| Formula | Symmetry | Theory | Distance to the next valence band [eV] |
|---|---|---|---|
| AuCaLaSe₃ | Cmcm | r2SCAN+rVV10 | 0.02 |